Computed values

* borosilicate glass with an atomic ratio B:Si = 4:15 (modeled as Si30B8O72), one CO2 molecule, at one cell's bottleneck, in a ring of 8 Si, 2 B and 10 O atoms, centred 1.78 Å from the nearest atom of the undisturbed glass, closest contact C to O 2.39 Å: r2SCAN on r2SCAN+rVV10 geometries (remark: not checked against measurements; the glass is a bond-switching model) activation energy of permeability (peak of the lowest-barrier path across the glass, gas-phase reference) 1.28 eV
* amorphous Y2Si2O7 network, one He atom, at one cell's bottleneck, in a ring of 2 Y, 2 Si and 4 O atoms, centred 1.42 Å from the nearest atom of the undisturbed glass, closest contact He to O 2.04 Å: r2SCAN+rVV10 (remark: not checked against measurements; a learned potential made the glass; bonds of the glass change) activation energy of permeability (peak of the lowest-barrier path across the glass, gas-phase reference) 1.37 eV, percolation barrier for diffusion through the glass, measured from the deepest site 1.34 eV, ZPE correction to the activation energy of permeation 0.07 eV